DFT results

M'-yttrium tantalate
functional: DFT (PBEsol)
mean distance from the Y site to its 8 nearest neighbours: 2.354 Å